First-principles data

1. AgPTe (Pnma), neutral Ag vacancy: r2SCAN meta-GGA vacancy-induced Δμ_tot 0.00 Bohr magnetons
2. BaAu4Sn12 (Im-3, No. 204), V(Sn)[0]: r2SCAN meta-GGA vacancy-induced Δμ_tot 0.00 Bohr magnetons
3. CaAgZn (C2/m, No. 12), V(Zn)[0]: r²SCAN+rVV10 vacancy-induced Δμ_tot 0.00 Bohr magnetons
4. silver tantalate (R-3c, No. 167), V(O)[0]: r2SCAN meta-GGA vacancy-induced Δμ_tot 0.00 Bohr magnetons
5. TiMoN2 (Pnma, No. 62), V(N)[0]: r2SCAN meta-GGA vacancy-induced Δμ_tot 0.00 Bohr magnetons
6. Zn5Se4S (R3m), neutral Zn vacancy: r2SCAN meta-GGA vacancy-induced Δμ_tot 0.00 Bohr magnetons
7. Sr2RuNbO6 (P4/mbm, No. 127), V(O)[0]: r2SCAN meta-GGA vacancy-induced Δμ_tot -0.14 Bohr magnetons
8. MgZn4S5 (Cmc21), neutral S vacancy: r2SCAN meta-GGA vacancy-induced Δμ_tot 0.00 Bohr magnetons
9. chalcopyrite silver indium telluride, V(Ag)[0]: r²SCAN+rVV10 vacancy-induced Δμ_tot 0.00 Bohr magnetons
10. Fe8N (I4/mmm, No. 139), V(N)[0]: r2SCAN meta-GGA vacancy-induced Δμ_tot 0.49 Bohr magnetons
11. natisite-type lithium titanium silicate, V(O)[0]: r2SCAN meta-GGA vacancy-induced Δμ_tot 2 Bohr magnetons
12. Ni3(AsO4)2 (Cmce), neutral O vacancy: r²SCAN+U vacancy-induced Δμ_tot 0.00 Bohr magnetons